{"formula": "reaction Co(acac)3(g) + Si2H6(g) → CoSi2(s) + 2 CH3CCH(g) + 3 CH2CO(g) + 3 CO(g) + 13/2 H2(g)", "case": "acac: acetylacetonate", "xc": "r2SCAN+rVV10//rev-vdW-DF2", "remark": "this method missed its lab check, putting depositions too far uphill", "ΔE_rxn (electronic) [eV]": 13.26, "reaction Gibbs energy at 200 °C with all gaseous species at partial pressures of 1 bar [eV]": 2.88, "reaction Gibbs energy at 300 °C with all gaseous species at partial pressures of 1 bar [eV]": 1.05, "reaction Gibbs energy at 400 °C with all gaseous species at partial pressures of 1 bar [eV]": -0.79}
{"formula": "wz-AlN:Mg,Hf with 8.33% Mg and 8.33% Hf as percentages of all cation sites", "case": "(0001) film, biaxial strain ε = +2%, one quasi-random cation arrangement in an Al40Mg4Hf4N48 cell", "xc": "LDA", "remark": "not checked against measurements", "static relative permittivity ε_r normal to c at constant strain": 8.98, "ε_33^S (static)": 12.19}